{"formula": "ScSe2", "sg": "C2/m", "xc": "HSE06 hybrid DFT", "theoretical smallest direct band-gap energy Eg,dir [eV]": 1.70}
{"formula": "Bi2CdO4", "sg": "No. 135", "xc": "HSE06 hybrid DFT", "theoretical smallest direct band-gap energy Eg,dir [eV]": 3.81}
{"formula": "BeSiS3", "sg": "P42/mnm", "xc": "HSE06 hybrid DFT", "theoretical smallest direct band-gap energy Eg,dir [eV]": 3.99}
{"formula": "BrOTm", "sg": "No. 129", "xc": "HSE06 hybrid DFT", "remark": "4f levels left out", "theoretical smallest direct band-gap energy Eg,dir [eV]": 5.65}